Simulation summary

Within rev-vdW-DF2, the reaction Al(C2H5)3Cl(a) + Cu(a) → Al(C2H5)2Cl(a) + Cu(C2H5)(a) on Al/Cu-terminated (001) η2-CuAl (axis setting b < c < a) (remark: this method puts whole depositions too far uphill) is found to have a reaction energy (each species adsorbed separately) of -0.78 eV.
the first transition state in the aqueous oxidation of the Si-Ge bond of Si(GeH3)(SiH3)(OH)-GeH3 (a cluster model of SiGe) by H2O2 (3 further explicit waters, etchant at 1 mol/L, multistep oxidation; at this point: Si-O forms and H transfer) was studied in B3LYP-D4/C-PCM, where its Si-Ge distance (bond to the leaving group) equals 2.504 Å, its magnitude of the imaginary frequency equals 430 cm-1, its Si-O distance (forming bond) equals 2.012 Å and its angle between the forming bond and the bond to the leaving group equals 174 degrees.
the reaction Ir(CH2CHCH2)(CO)3(g) + 1/4 N2H4(g) → Ir(s) + 3/2 C2H2(g) + 3 CO(g) + 3/2 H2(g) + 1/4 N2(g) was studied in ωB97M(2) with measured sublimation enthalpies (remark: the same calculation in ωB97M-V missed its lab check), where its reaction enthalpy at 298 K equals 4.63 eV.
Within r²SCAN, Al-doped wurtzite ZnO with Al on 8.33% of cation sites and charge-compensating vacancies on 4.17% of cation sites (stress-free, single Zn42Al4O48 special quasirandom structure, collective polarization reversal through the hexagonal-BN-like intermediate) is found to have a spontaneous polarization (half the charge switched along c) of 84.6 μC/cm².
Interstitial B paired with interstitial C in hexagonal Ru (P63/mmc) (supercell of 96 sites, pair distance 3.51 Å, 1 shared host neighbour, B with 6 and C with 6 neighbouring Ru) was studied in r²SCAN (remark: not checked against measurements; may not be converged with the cell's size), where its binding energy (positive if they attract) equals -0.071 eV.
Si–N bond cleavage in the silicon nitride cluster model Si(NH2)F2-N(SiH3)2 by two HF molecules in aqueous solution (3 more waters included explicitly, 1 mol dm⁻³ etchant with its components already associated, proceeds associatively) was studied in r2SCAN-D4/SMD//B3LYP-D4 (remark: this method missed its lab check; the change with temperature is unreliable; rough, as its top isn't a saddle; ωB97M-V's Si-N barriers are far below those from measured etch rates), where its log10 of the Eyring rate per bond in s⁻¹ (80 °C, 1 mol/L of preassociated etchant) equals 6.5.
Within r2SCAN ΔSCF on r2SCAN+rVV10 geometries, a surface O atom (bonded to 2 Al, and to W of the adsorbate; 0.1 Å below the adsorbate-free surface's top heavy atom) beside reacted WF6 (split into F5W (on Al and O) and F (on Al)) on bare amorphous Al2O3 (coverage 0.90 per nm²) (remark: its lab check passed, but had no case like this; one small patch, and a learned potential made the glass; other products may be lower) is found to have a core-level O 1s binding energy (from the vacuum level of the adsorbate-free surface, calibrated to one measured line) of 538.01 eV, a core-level O 1s binding-energy shift (relative to the substrate's own line) of 1.14 eV, an initial-state part of the O 1s shift (relative to the substrate's own line) of 1.66 eV and a final-state (screening) part of the O 1s shift (relative to the substrate's own line) of -0.52 eV.
Within PBEsol on rescaled r2SCAN geometries, argon diffusing interstitially in cubic AuAl2 (Fm-3m) (path involves Al kick-out, forming Ar_Al) (remark: not checked against measurements) is found to have a migration barrier for diffusion in three dimensions (without zero-point energy) of 0.63 eV and a migration barrier for diffusion in three dimensions (with zero-point energy from r2SCAN) of 0.62 eV.
Palladium incorporated on the aluminum sublattice in cubic ordered In0.25Al0.75P (P-43m) (ordered phase of the alloy) was studied in r2SCAN with HSE06 band edges (remark: a charge may not be stable), where its highest stable charge equals 2 e.
Within r²SCAN, a hydrogen interstitial adjacent to oxygen incorporated on the phosphorus sublattice in InP (defect charge +2, Cs point symmetry) (remark: the structure may be metastable in r2SCAN) is found to have a bond length O-H (at the defect, 64-site cell, one k-point) of 0.973 Å and a net spin moment of 0 μB.
B on Ga's site next to interstitial H in zinc-blende GaAs (F-43m) (charge -1, C3v symmetry, atom: the defect's H, with 1 B as neighbours) was studied in r²SCAN, where its on-site force constant (stiffest axis, with all other atoms held) equals 20.6 eV/Å², its on-site force constant (middle axis, with all other atoms held) equals 3.60 eV/Å², its on-site force constant (softest axis, with all other atoms held) equals 3.60 eV/Å² and its harmonic zero-point energy with H less that with D equals 77 meV.
Within r2SCAN+rVV10, a surface Ge atom (bonded to 3 Ge, and to Ta of the adsorbate; 0.2 Å below the adsorbate-free surface's top heavy atom) beside reacted Ta(NMe2)5 (split into C8H24N4Ta (on Ge) and C2H6N (on Ge)) on pristine p(2×2)-reconstructed Ge(100) with buckled dimers (θ = 0.78 nm⁻²) (remark: other products may be lower) is found to have a bond length Ge-Ge of 2.50 Å and a bond length Ge-Ta (to the adsorbate) of 2.79 Å.
An O atom (bonded to 1 In and 2 Ga; 3.15 Å from the defect) at an O vacancy holding one H (charge +1; as H on metal; the missing O was bonded to 1 In, 1 Ga and 1 Zn; nearest metals Zn at 2.0 Å, Ga at 2.0 Å, In at 2.9 Å, Ga at 3.1 Å and Ga at 3.2 Å) in amorphous In-Ga-Zn oxide (In:Ga:Zn = 1:2:1) was studied in r²SCAN (remark: such values missed their lab check; a learned potential made the glass), where its quadrupole coupling C_Q of ¹⁷O equals 6.48 MHz and its field-gradient asymmetry η equals 0.13.
The etch step (*O)SiF3 + HCl(g) → *OH + SiClF3(g) (HCl breaking the last Si-O back bond; once the site has reacted with 2 HF) on amorphous SiO2 with an areal fluorine density of 4.1 atoms/nm² (four-coordinate Si site, Si-F = 1.56/1.57/1.57 Å and Si-O = 1.60 Å in the initial state, 1.60 Å bond dissociates, 1.45 nm² periodic cell) was studied in r2SCAN+rVV10 (remark: not checked against measurements; one patch of a glass that a learned potential made; one site of one small amorphous model; the surface is metastable, as it has a lower form), where its adsorption energy before reaction (negative if bound) equals -0.26 eV, its reaction energy (from the separated reactants to the separated products) equals 0.51 eV, its reaction energy (from the separated reactants to the adsorbed products, before desorption) equals 0.14 eV and its desorption energy of the gaseous product equals 0.37 eV.
Pd on Si's site in β-Si3N4 (P63/m) (charge -3, spin 1/2, about C1 symmetry, nucleus: N with 2 Si at 1.63 to 1.65 Å and 1 Pd at 2.01 Å, 2.01 Å from the atom with the most spin) was studied in DD-PBE0 on HSE06 geometries, where its isotropic ¹⁴N hyperfine coupling a equals 7.63 MHz, its axial ¹⁴N hyperfine coupling b (A∥ = a + 2b) equals 2.13 MHz, its quadrupole coupling eQVzz/h of ¹⁴N equals -1.61 MHz and its net spin on the atom (in its Voronoi cell) equals 0.043 electrons.
near-interface Ga_Hf in an a-HfO2/a-InGaZn4O7 stack (z = 0.4 Å into a-HfO2 (z = 0 at interface 2), bonding neighbors: 7 O) was studied in HISS (remark: one site in one model; a metastable level in HSE06; involves a charge at which the stack's own anions bond to each other; the same calculation in HSE06 missed its lab check), where its transition level above valence band of amorphous InGaZn4O7 (+1/0) equals 2.50 eV.
Within r²SCAN, cobalt incorporated on the titanium sublattice in anatase TiO2 (I41/amd) (net magnetization 3 μB (q = +2), 2 μB (q = +1), metastable geometry for q = +2) (remark: the same atoms are lower as another defect; the host also self-traps holes; such energies were too low in their lab check) is found to have a vertical photoionization energy (hole release from charge +2) of 0.79 eV.
Within rev-vdW-DF2, H2* dissociation to 2 H* on Al3Ti(110) (Al-terminated, 8.6 I/nm² precoverage) (lateral cell area: 1.4 nm²) (remark: this method missed its lab check on clean surfaces' barriers; the surface itself rearranges; the layer rearranges into a lower form than its reference; an adsorbed state may be short-lived; the layer has a lower arrangement that the search missed; counts from the reactant's rearranged layer; the top may be too high, as its layer is in a higher form than the reactant's; the search may have missed a lower arrangement of the layer; may include a further rebuilding of the surface; a lower path may have been missed; DFT didn't follow the whole path) is found to have a reverse activation barrier from the separately adsorbed products of 1.87 eV.
the complexation reaction [Au(C3H4N2)(OH)] + C3H3N2⁻ → [Au(C3H3N2)2]⁻ + H2O in water (ligand, in any protonation state: imidazole) was studied in PBE0-D3(BJ)/SMD//B3LYP-D4 with no outer waters (remark: the same calculation in ωB97M-V/SMD missed its lab check; the method's mean absolute error on like measurements is 10.0 log units), where its log10 of the binding constant at 25 °C equals 11.0.
Within r2SCAN+rVV10 + harmonic transition-state theory on rescaled rev-vdW-DF2 geometries and vibrations, diffusion of subsurface F toward the Si-terminated IrSi(011) surface (b < a < c setting, 1.3 F/nm², from the most stable site 2.15–4.3 Å deep to the most stable site within 2.15 Å of the surface) (remark: not checked against measurements; a whole plane shifted sideways, so it may depend on the slab's size) is found to have a log10 of the rate constant in s⁻¹ (200 °C) of 7.8, a log10 of the rate constant in s⁻¹ (300 °C) of 8.7 and a log10 of the rate constant in s⁻¹ (400 °C) of 9.3.
Within r2SCAN with half a core hole, the mean spectrum of 8 random O atoms in a-Ga-Zn-O (cation ratio Ga:Zn = 2:1) (defect-free, melt-quenched sample 2, broadened by 1 eV, energy scale aligned to the experimental peak of ZnO) (remark: such values missed their lab check; a learned potential made the glass) is found to have an onset of the O K-edge absorption (where the cross-section reaches 0.25 Mb) of 532.54 eV, a centroid of the O K-edge absorption (over 528 to 548 eV) of 539.12 eV and a peak energy of the O K-edge absorption (the only peak) of 536.0 eV.
Na-doped ZnSe (F-43m, 3.4×10²⁰ cm⁻³, 1.56% of Zn sites substituted) (periodically doped with neutral impurities, r2SCAN cell parameters from before doping, excluding SOC) was studied in TASK on r2SCAN geometries (remark: not checked against measurements), where its band velocity relative to the undoped band's (corrected for the array's band folding, at the Fermi surface) equals 0.85, its spectral weight kept by the unfolded band (at the Fermi surface) equals 83 %, its share of the band on Na (at the Fermi surface) equals 0.1 % and its share of the band on the replaced atom before doping (at the Fermi surface) equals 0.4 %.
gaseous Y(allyl)2 (name: bis(allyl)yttrium) was studied in ωB97M-V//ωB97X-D3(BJ) (remark: not checked against measurements; a ground state's spin is unsure), where its adiabatic electron affinity equals 0.62 eV.
An oxygen vacancy adjacent to carbon incorporated on the oxygen sublattice in zircon-type HfSiO4 (in the lowest-energy configuration along its migration path) was studied in DD-r2SCAN (remark: a rival form or path lies close; not checked against measurements), where its lowest principal value of the elastic dipole (positive if it expands the crystal) (charge -2, Fermi level at the valence band top) equals 6.2 eV, its middle principal value of the elastic dipole (positive if it expands the crystal) (charge -2, Fermi level at the valence band top) equals 8.0 eV and its highest principal value of the elastic dipole (positive if it expands the crystal) (charge -2, Fermi level at the valence band top) equals 9.7 eV.
An ordered monolayer of the carboxylic acid C11H5F17O2 (R-COOH → RCOO* + ½ H2, R = 1H,1H,2H,2H-perfluorodecyl) on clean Pd(111) (coverage 3.05 molecules nm⁻², 1 per surface cell) was studied in rev-vdW-DF2 (remark: r2SCAN+rVV10's magnetism here may be an artefact), where its number of gauche bonds in the tails equals 0 per cell, its mean number of bonds to the surface equals 2 per molecule and its mean bond length from the molecule's O to the surface's Pd equals 2.09 Å.
Within r2SCAN on HSE06 geometries, silicon incorporated on the yttrium sublattice in cubic Y2O3 (Ia-3) (charge state 0, total spin 1/2, Y site with CN = 6 (avg. Y–O 2.28 Å), point group ≈ C1) (remark: this charge is never the stable one) is found to have a net spin on all the O atoms of 0.38 electrons, a net spin on all the Si atoms of 0.01 electrons and a net spin on all the Y atoms of 0.61 electrons.
Within harmonic transition-state theory on RPBE//rev-vdW-DF2, the surface reaction CCHCH2CHCCHCHCO_ads → CHCHCCHCH2CHC_ads + CO_ads over Pt(111) is found to have a log10 of the forward rate constant in s⁻¹ (200 °C) of 6.9, a log10 of the forward rate constant in s⁻¹ (300 °C) of 8.1, a log10 of the forward rate constant in s⁻¹ (400 °C) of 9.0 and a log10 of the backward rate constant in s⁻¹ (300 °C, per site at unit coverages) of 2.0.
Within RPBE at r2SCAN's lattice, aluminum incorporated on the zirconium sublattice in baddeleyite (ZrO2) (q = -1, point group C1) is found to have a mean distance from Al to 2 O neighbours (for the defect's Al) of 1.912 Å.
Within rev-vdW-DF2, Al(CH3)2Cl* → Al(CH3)2* + Cl* on Al/Rh-terminated RhAl(110) with 3.0 preadsorbed CH2CHCH2 per nm² (lateral cell area: 1.01 nm²) (remark: this method missed its lab check on clean surfaces' barriers) is found to have an activation barrier from the adsorbed reactant of 0.67 eV, an energy of the transition state relative to the gas-phase reactant of -0.80 eV and an energy of the transition state less that on the clean surface, both relative to the gas of 0.73 eV.
scission of the Ge-H bond of GeH3-H by HF with H3O⁺ in water (3 extra explicit H2O, [preassociated etchant] = 1 M, direct route, no adduct) was studied in LC-ωPBE-D3(BJ)/SMD//B3LYP-D4 (remark: this method missed its lab check), where its Gibbs energy of the reactant complex relative to the separated reactants (25 °C) equals 25.8 kJ/mol, its Gibbs energy of the transition state relative to the separated reactants (Ge-F forms, Ge-H breaks and 3 H transfers, 25 °C) equals 137.6 kJ/mol and its Gibbs energy of the product complex relative to the separated reactants (25 °C) equals 17.1 kJ/mol.
Within PBEsol on r2SCAN+rVV10 geometries, a shorted MIM capacitor with a wurtzite Al0.67Sc0.33N(0001) dielectric and Mo(110) electrodes (8 cation planes thick, ordered alloy with zigzag chains of the rarer cation, bcc Mo strained to fit the film, single domain, with 1/3 F added for each outermost cation at its top interface, polarized toward the top interface) (remark: the same calculation in HSE06 missed its lab check) is found to have an electron barrier (interface that the polarization points away from) of 0.78 eV, an electron barrier (interface that the polarization points toward) of 1.11 eV, a hole barrier (interface that the polarization points away from) of 2.06 eV and a hole barrier (interface that the polarization points toward) of 1.73 eV.
Within LAK on r2SCAN geometries, Zn2SnO4 (P4122) with 25% Ti substitution for Sn (3.1×10²¹ cm⁻³) (periodically doped with neutral impurities, r2SCAN cell parameters from before doping, excluding SOC) (remark: not checked against measurements) is found to have a mean energy of the lowest Ti d level in the conduction band (above the valence band edge) of 3.72 eV, a bottom of the lowest Ti d level in the conduction band (above the valence band edge) of 3.46 eV, a top of the lowest Ti d level in the conduction band (above the valence band edge) of 3.97 eV, a filling of the lowest Ti d level in the conduction band of 0.0 % and a share on Ti of the lowest Ti d level in the conduction band of 83 %.